Within PET-MAD-S 1.6 (machine-learned potential), a Mo3InS3(0001) slab (space group #176) (6.6 Å slab) is found to have a surface energy per unit area of 1.14 J/m^2.
Within r2SCAN meta-GGA, Pb_Ag (13-fold site) in Ag2Cu (space group #129) (1 out of 16) is found to have a unit-cell parameter a of 2.950 Å, a unit cell dimension c of 10.86 Å, a mean dopant-site bond length (CN = 13) of 2.927 Å and a volumetric strain based on volume per atom of 2.695 %.
a Hf4MoGe3(100) slab (space group #140) (10.4 Å slab) was studied in r2SCAN meta-GGA, where its workfunction equals 4.03 eV.
MoReS2Te2 (space group #8) was studied in rVV10, where its formation enthalpy equals -0.35 eV atom⁻¹.
Within GW (G0W0@r2SCAN), the (001) facet of NaHF2 (sodium bifluoride) (space group #58) (5.2 Å slab) (remark: doubtful) is found to have a computed minimum direct band gap of 11.64 eV.
FePd4Pt4 (space group #12) was studied in optB86b-vdW, where its computed E_gap equals 0.00 eV.
a NiCu2Al(100) slab (space group #139) (7.0 Å slab) was studied in HSE06 hybrid DFT, where its density of electronic states g(E) within roughly 0.2 eV on either side of the Fermi level equals 0.298 states/eV per atom.
half-Heusler ErPtSb was studied in r2SCAN meta-GGA, where its density of electronic states g(E) within roughly 0.4 eV on either side of the Fermi level equals 1.402 states/eV per atom, its spin polarisation of the electronic states near the Fermi level equals -95.38 % and its largest on-site spin moment equals 2.876 μB.